Computed values

Task: estimate the optB88-vdW//rev-vdW-DF2 result for the reaction Mo(C6H6)(CO)3* + O* → Mo(cyclo[CCHCHCHCHCH])(CO)3* + OH* on Mo(110) (remark: the same calculation in rev-vdW-DF2 missed its lab check).
Answer: barrier height from the separately adsorbed reactants 2.55 eV

Task: estimate the optB88-vdW//rev-vdW-DF2 result for the step in which adsorbed CH<sub>3</sub>C(O)<sub>2</sub>CHC(CH)O and adsorbed O react to give adsorbed CH<sub>3</sub>C(O)<sub>2</sub>CHC(C)O and adsorbed OH on Ru(10-11) (remark: the same calculation in rev-vdW-DF2 missed its lab check).
Answer: barrier height from the separately adsorbed reactants 1.69 eV

Q: What does r2SCAN+rVV10//rev-vdW-DF2 give for the step Al(CH<sub>3</sub>)(ad) + H(ad) → CH<sub>4</sub>(ad) + Al(ad) on the Rh (111) facet (remark: the same calculation in rev-vdW-DF2 missed its lab check; the slab's lower magnetic state isn't used)?
A: The barrier height from the separately adsorbed reactants is 1.70 eV.